Simulation summary

- CaCl2 in Pnnm, No. 58, at the lattice parameters of CaBr2: DFT (PBEsol) min. optical phonon freq. at Γ (imag. as negative) 49.84 1/cm, average electronic part of the relative permittivity 2.664, n_avg (long-wavelength limit, mean over directions) 1.632 [experimental value: unstrained CaCl2 (Pnnm): refractive index = 1.52 (at 589 nm, 298 K)]
- VSi4C5 in P3m1, No. 156: PET-OMat-S (machine-learned potential) min. optical phonon freq. at Γ (imag. as negative) 109.8 1/cm
- CuAu-ordered InGaSb2 in P-4m2, +2% uniaxial strain along [110]: DFT (PBEsol) min. optical phonon freq. at Γ (imag. as negative) 41.85 1/cm
- Co3IrSi4 in R3, No. 146: GFN1-xTB (tight binding) min. optical phonon freq. at Γ (imag. as negative) 123.4 1/cm
- Sr2HfSnO6 in Fm-3m: DFT (PBE) min. optical phonon freq. at Γ (imag. as negative) -159.8 1/cm
- Ti2HgCd in Fm-3m: MACE-MPA-0 (machine-learned potential) min. optical phonon freq. at Γ (imag. as negative) 88.60 1/cm
- θ-TaN in P-6m2, No. 187, under biaxial strain of +3% in the (0001) plane, other dimensions fixed: DFT (PBE) min. optical phonon freq. at Γ (imag. as negative) 463.6 1/cm
- sulvanite-type Cu3NbS4, -1% [001] uniaxial strain: DFT (PBEsol) min. optical phonon freq. at Γ (imag. as negative) 89.78 1/cm
- LiInC12 in P6/mmm, No. 191: PET-MAD-S 1.6 (machine-learned potential) min. optical phonon freq. at Γ (imag. as negative) -30.98 1/cm
- Ge2Ga2S5 in P-3m1: DFT-LDA min. optical phonon freq. at Γ (imag. as negative) -79.71 1/cm
- AgBeAs in P6_3/mmc, No. 194: DFT (PBEsol) (remark: doubtful) min. optical phonon freq. at Γ (imag. as negative) 40.71 1/cm
- Cd4Mg3SeTe6 in R3m, No. 160: PET-MAD-S 1.6 (machine-learned potential) min. optical phonon freq. at Γ (imag. as negative) 15.89 1/cm
- ordered In0.5Ga0.5P in P3m1, No. 156: GFN1-xTB (tight binding) min. optical phonon freq. at Γ (imag. as negative) 54.09 1/cm
- AgSbV2O6 in R3, No. 146: CHGNet 0.3.0 (machine-learned potential) min. optical phonon freq. at Γ (imag. as negative) -177.4 1/cm
- Ga2S3 in R-3c, +1.2% biaxial strain in the (0001) plane: DFT (PBE) min. optical phonon freq. at Γ (imag. as negative) 65.45 1/cm
- NaZn2Ge2 in I4/mmm, +2% uniaxial strain along [001]: DFT (PBEsol) min. optical phonon freq. at Γ (imag. as negative) 55.54 1/cm